formula  symmetry  system  theory  remark  result
MgCo$_3$O$_4$  P3m1, No. 156  -  rigid-ion Morse (force field)  not the ground state  lowest q = 0 optical phonon frequency ν$_{opt}$ (minus sign if imaginary) 80.26 cm-1
SnPb$_6$SeTe$_6$  R3m, No. 160  -  PET-OMAD-S (machine-learned potential)  without LO-TO splitting  maximum zone-center phonon frequency (no LO-TO splitting) 133 cm-1
ScCuOTe  Pmm2, No. 25  -  DFT-PBE  -  lowest q = 0 optical phonon frequency ν$_{opt}$ (minus sign if imaginary) 46.94 cm-1
WTi$_3$O$_8$  Cmmm, No. 65  -  revPBE  -  total magnetic moment per atom 0.08 Bohr magnetons per atom
cubic perovskite SrNbO$_3$  -  -  DFT-PBEsol  -  Fermi-level density of states 0.236 states/eV per atom
tetragonal KZn2Ga2  P4/nmm, tetragonal  -  SevenNet-l3i5 (machine-learned potential)  -  ΔE$_f$ -0.08 eV/atom
FeNiTe$_2$  P$\bar{3}$m1, No. 164  -4.5% (10$\bar{1}$0) biaxial strain, out-of-plane dimension fixed  DFT-PBE  -  density of states N(E) averaged over approximately E$_F$ ± 0.2 eV 0.793 states/eV per atom; Fermi-surface average of v$_F$ 3.519 10⁵ m/s
SbPbO$_2$  P6$_3$/mmc, No. 194  -  DFT-PBE  -  computed band-gap energy 0.00 eV
YTe2I2  -  sheet  DFT (LDA)  -  IP 5.79 eV
BaNbMnAs$_2$  I$\bar{4}$m2, No. 119  -  MS2  -  density of states N(E) averaged over approximately E$_F$ ± 0.2 eV 0.438 states/eV per atom; spin polarization near E$_F$ -40.72 %; highest spin magnetic moment among all atomic sites 3.121 Bohr magnetons
PbSnSSe  Pmm2  -2.25% biaxial strain in the (001) plane  DFT-r2SCAN  -  average volume per atom 26.9 Å³ per atom
ilmenite-type LN  R$\bar{3}$, No. 148  -1.5% (0001) biaxial strain  DFT-PBEsol  -  perpendicular strain ε$_⊥$ along the (0001) normal 0.555 %